Computed values

With DFT (PBEsol), we obtain for ordered GaP0.5Sb0.5 [Cm] (remark: doubtful: the gap is so narrow that the bands may be crossed or inverted) a computed band gap of 0.02 eV. With r²SCAN+rVV10, we obtain for Mg1 Mn1 O8 W2 [P2] (1 + 1 superlattice) (remark: not the ground state) a computed band gap of 1.54 eV.